{"formula": "YPt7Sb2P2", "sg": "I4/mmm, No. 139", "xc": "r2SCAN", "CIELAB lightness L*": 81, "CIELAB red-green coordinate a*": -1, "yellowness (b*)": 0.00, "chroma C*": 1}
{"formula": "Ta3SiN", "sg": "Cmcm", "xc": "r2SCAN", "CIELAB lightness L*": 77, "CIELAB red-green coordinate a*": 3, "yellowness (b*)": 0.00, "chroma C*": 3}